Compound; Space group; Functional; Average distance d_avg from Ta to the 10 nearest atoms [Å]
TaGeSi; Cm; r²SCAN; 2.735
TaNbRe2Si8; P-1; GGA-PBE; 2.651